First-principles data

The etch step COF2(g) → COF (on 1 Ga and 1 N) + F (on 1 Ga) (COF2 breaking its C-F bond) on bare GaN(10-10) (0.99 nm² cell) was studied in r²SCAN+rVV10 (remark: the saddle covers only a later part of the step), where its fluorine–carbon separation in the transition state for the bond that breaks equals 1.66 Å and its lower-bound value of the transition structure's imaginary frequency equals 262 cm-1.

Within r²SCAN+rVV10, the etch step COF2(g) → COF (on 2 Si) + F (on 1 Si) (COF2 breaking its C-F bond) on bare Si(100) with tilted surface dimers in a p(2×2) arrangement (simulation cell with a 1.18 nm² cross-section parallel to the surface) is found to have an interatomic F-C distance in the activated complex (bond cleaved by the reaction) of 1.62 Å and a lower bound for the TS imaginary mode (magnitude) of 305 cm-1.

Within r²SCAN+rVV10, the etch step CF4(g) → CF3 (on 1 Ir and 1 O) + F (on 1 Ir) (CF4 breaking its C-F bond) on unpassivated IrO<sub>2</sub>(110) surface (simulation cell with a 1.20 nm² cross-section parallel to the surface) (remark: a structure isn't fully relaxed) is found to have an interatomic F-C distance in the activated complex (bond cleaved by the reaction) of 2.24 Å and a lower bound for the TS imaginary mode (magnitude) of 176 cm-1.

Within r²SCAN+rVV10, the etch step CH3F(g) → CH3 (on 1 O) + F (on 1 W) (CH3F breaking its C-F bond) on bare monoclinic WO3(001) (1.08 nm² cell) is found to have an interatomic F-C distance in the activated complex (bond cleaved by the reaction) of 2.01 Å and a lower bound for the TS imaginary mode (magnitude) of 597 cm-1.

The etch step CF4(g) → CF3 (on 1 O) + F (on 2 In) (CF4 breaking its C-F bond) on bare bixbyite In2O3(111) (1.78 nm² cell) was studied in r²SCAN+rVV10, where its fluorine–carbon separation in the transition state for the bond that breaks equals 1.92 Å and its lower-bound value of the transition structure's imaginary frequency equals 348 cm-1.

Within r²SCAN+rVV10, the etch step CF4(g) → CF3 (on 3 Ti) + F (on 3 Ti) (CF4 breaking its C-F bond) on clean Ti(0001) surface (simulation cell with a 1.19 nm² cross-section parallel to the surface) (remark: r2SCAN+rVV10's magnetism here may be an artefact) is found to have an interatomic F-C distance in the activated complex (bond cleaved by the reaction) of 1.66 Å and a lower bound for the TS imaginary mode (magnitude) of 666 cm-1.

Within r²SCAN+rVV10, the etch step CF4(g) → CF3 (on 1 Ru) + F (on 3 Ru) (CF4 breaking its C-F bond) on clean Ru(0001) surface (simulation cell with a 1.01 nm² cross-section parallel to the surface) is found to have an interatomic F-C distance in the activated complex (bond cleaved by the reaction) of 2.00 Å and a lower bound for the TS imaginary mode (magnitude) of 342 cm-1.